{"formula": "Y2Sc3In2N7", "sg": "R3m", "xc": "optB86b-vdW", "remark": "doubtful: it includes the strain energy of another functional's geometry", "ΔEf [eV/atom]": -1.41}
{"formula": "MnRuP4", "sg": "P2/m", "xc": "AM05", "remark": "doubtful: it includes the strain energy of another functional's geometry", "ΔEf [eV/atom]": -0.59}
{"formula": "ordered ZnSiP0.5Sb1.5", "sg": "C2", "xc": "LAK", "remark": "doubtful: it includes the strain energy of another functional's geometry", "ΔEf [eV/atom]": -0.09}
{"formula": "Ba4Te3O", "sg": "Pm-3m", "xc": "HSE06", "remark": "doubtful: it includes the strain energy of another functional's geometry", "ΔEf [eV/atom]": -1.86}
{"formula": "Ta3Sn2PbSe6", "sg": "P-62m", "xc": "PBEsol", "ΔEf [eV/atom]": -0.67}
{"formula": "ordered NiAl0.5Ga0.5", "sg": "P4/mmm", "xc": "LDA", "ΔEf [eV/atom]": -0.58}
{"formula": "ZrAgZn2", "sg": "F-43m", "xc": "PBEsol+SOC", "ΔEf [eV/atom]": -0.17}
{"formula": "defect chalcopyrite ZnAl2Se4", "xc": "HSE06", "remark": "doubtful: it includes the strain energy of another functional's geometry", "ΔEf [eV/atom]": -0.99}
{"formula": "HfSn2GeO8", "sg": "Cmm2", "xc": "LDA", "remark": "doubtful: it includes the strain energy of another functional's geometry", "ΔEf [eV/atom]": -2.44}
{"formula": "SrCaAg2Zn2Si4", "sg": "C222", "xc": "r2SCAN", "ΔEf [eV/atom]": -0.34}
{"formula": "MgAg2SnS4", "sg": "I-42m", "xc": "PBEsol", "ΔEf [eV/atom]": -0.55}
{"formula": "ZrS", "sg": "Cmcm", "xc": "LDA", "ΔEf [eV/atom]": -1.93}
{"formula": "Ba2AuN", "sg": "R3m", "xc": "WC", "remark": "doubtful: it includes the strain energy of another functional's geometry", "ΔEf [eV/atom]": -0.53}
{"formula": "AlIn4P4Sb", "sg": "P1", "xc": "PBEsol", "ΔEf [eV/atom]": -0.22}
{"formula": "VGe2", "sg": "I4/mmm", "xc": "PBEsol", "ΔEf [eV/atom]": -0.24}
{"formula": "HfPdIn2", "sg": "P4/mmm", "xc": "rev-vdW-DF2", "ΔEf [eV/atom]": -0.38}